Calculations on Hf on Al's site next to S on N's site in wurtzite AlN (P63mc) (charge 0, spin 1, about C3v symmetry, nucleus: Al with 4 N at 1.84 to 1.91 Å, 3.2 Å from the atom with the most spin, mean of 6 alike) with r2SCAN on HSE06 geometries (remark: the isotropic part lacks core polarization) yield an isotropic ²⁷Al hyperfine coupling a of 2.97 MHz and an axial ²⁷Al hyperfine coupling b (A∥ = a + 2b) of -0.61 MHz.